DFT results

We ran HSE06 on Be on Pb's site in tetragonal PbTiO3 (P4mm) and found that its nearest-neighbor Be-O distance (charge state 0) is 1.58 Å and its Δr(Be) from the lattice site, q = 0 is 1.41 Å.